Computed values

With r2SCAN, we obtain for cubic ZnS (F-43m) with Ga on 1.56% of the Zn sites (4.0×10²⁰ cm⁻³) (periodic array of neutral dopants, at the undoped r2SCAN lattice, no spin-orbit coupling) (remark: not checked against measurements) a theoretical mean energy of the majority-spin Ga s level in the gap (above the valence band edge) of 2.56 eV, a theoretical bottom of the majority-spin Ga s level in the gap (above the valence band edge) of 2.33 eV, a theoretical top of the majority-spin Ga s level in the gap (above the valence band edge) of 2.60 eV, a filling of the majority-spin Ga s level in the gap of 97 % and a share on Ga of the majority-spin Ga s level in the gap of 38 %.